Computed values

With HSE06, we obtain for a substitutional sulfur impurity next to a hydrogen interstitial in diamond cubic Si (lowest-energy configuration for each charge state) (remark: a charge isn't stable at this strain) an E_f(ε) − E_f(0) for charge state q = 0, biaxial strain ε = -2% in the (001) plane, most favorable orientation of -16 meV, an E_f(ε) − E_f(0) for charge state q = 0, biaxial strain ε = +2% in the (001) plane, most favorable orientation of -154 meV and a ΔE_form (+1% strain, uniaxial stress ∥ [110], q = 0, most stable orientation) of -26 meV.